DFT results

formula & case & functional & remark & result \\
\hline
Hf in place of one Nb atom in the top plane of the Nb(110) surface & - & rev-vdW-DF2 & - & vertical position of Hf above the clean surface's outermost atoms 0.16 Å; off-centre displacement of the hafnium atom 0.16 Å; r(Hf–nearest Nb) 2.92 Å; Bader charge of the hafnium atom 0.45 e; maximum relaxation distance of any host atom 0.09 Å \\
Hf in place of one Cu atom 3.6 Å below the Cu(100) surface & - & rev-vdW-DF2 & - & vertical position of Hf above the clean surface's outermost atoms -3.50 Å; off-centre displacement of the hafnium atom 0.06 Å; r(Hf–nearest Cu) 2.60 Å; Bader charge of the hafnium atom 1.36 e; maximum relaxation distance of any host atom 0.18 Å \\
Hf substituting for one Al atom in the top layer of Al/Sc-terminated Al$_3$Sc(111) & - & rev-vdW-DF2 & - & vertical position of Hf above the clean surface's outermost atoms 0.06 Å; off-centre displacement of the hafnium atom 0.06 Å; r(Hf–nearest Sc) 2.93 Å; r(Hf–nearest Al) 2.94 Å; Bader charge of the hafnium atom 0.31 e; maximum relaxation distance of any host atom 0.06 Å \\
one Hf atom replacing one Si atom 1.9 Å under the Si-terminated (10-12) face of TaSi$_2$ & - & rev-vdW-DF2 & - & vertical position of Hf above the clean surface's outermost atoms -1.96 Å; off-centre displacement of the hafnium atom 0.15 Å; r(Hf–nearest Si) 2.70 Å; r(Hf–nearest Ta) 2.71 Å; Bader charge of the hafnium atom 0.98 e; maximum relaxation distance of any host atom 0.26 Å \\
Hf-doped Al(111) (one substitutional dopant, site 4.7 Å below the surface) & - & rev-vdW-DF2 & - & vertical position of Hf above the clean surface's outermost atoms -4.76 Å; off-centre displacement of the hafnium atom 0.06 Å; r(Hf–nearest Al) 2.87 Å; Bader charge of the hafnium atom 0.58 e; maximum relaxation distance of any host atom 0.05 Å \\
Hf in place of one Si atom 3.5 Å below the Ni-terminated δ-Ni2Si(100) surface & axes b < a < c & rev-vdW-DF2 & metastable, as a structure with a displaced host atom lies lower & vertical position of Hf above the clean surface's outermost atoms -3.61 Å; off-centre displacement of the hafnium atom 0.12 Å; r(Hf–nearest Ni) 2.47 Å; Bader charge of the hafnium atom 1.37 e; maximum relaxation distance of any host atom 0.26 Å \\
Hf substituting for one Ru atom at a depth of 4.3 Å in Al-terminated RuAl(100) & - & rev-vdW-DF2 & - & vertical position of Hf above the clean surface's outermost atoms -4.25 Å; off-centre displacement of the hafnium atom 0.05 Å; r(Hf–nearest Al) 2.78 Å; r(Hf–nearest Ru) 2.83 Å; Bader charge of the hafnium atom 1.12 e; maximum relaxation distance of any host atom 0.24 Å \\
one hafnium atom incorporated in MnP-type RhSi at the rhodium lattice site 0.8 Å below the (011) surface terminated by silicon & unit cell with b < a < c & rev-vdW-DF2 & metastable, as a structure with a displaced host atom lies lower & vertical position of Hf above the clean surface's outermost atoms -0.40 Å; off-centre displacement of the hafnium atom 0.42 Å; r(Hf–nearest Si) 2.60 Å; r(Hf–nearest Rh) 2.74 Å; Bader charge of the hafnium atom 1.44 e; maximum relaxation distance of any host atom 0.47 Å \\
Hf in place of one Ru atom 2.1 Å below the Ru(0001) surface & - & rev-vdW-DF2 & - & vertical position of Hf above the clean surface's outermost atoms -1.99 Å; off-centre displacement of the hafnium atom 0.07 Å; r(Hf–nearest Ru) 2.64 Å; Bader charge of the hafnium atom 1.43 e; maximum relaxation distance of any host atom 0.11 Å \\
Hf in place of one Mo atom 3.1 Å below the Si-terminated tetragonal MoSi2(112) surface & - & rev-vdW-DF2 & - & vertical position of Hf above the clean surface's outermost atoms -2.87 Å; off-centre displacement of the hafnium atom 0.20 Å; r(Hf–nearest Si) 2.68 Å; r(Hf–nearest Mo) 3.07 Å; Bader charge of the hafnium atom 1.20 e; maximum relaxation distance of any host atom 0.55 Å \\
Hf in place of one Si atom 5.1 Å below the Si-terminated PtSi(011) surface & axes b < a < c & rev-vdW-DF2 & - & vertical position of Hf above the clean surface's outermost atoms -5.09 Å; off-centre displacement of the hafnium atom 0.41 Å; r(Hf–nearest Pt) 2.58 Å; r(Hf–nearest Si) 2.94 Å; Bader charge of the hafnium atom 1.73 e; maximum relaxation distance of any host atom 0.64 Å \\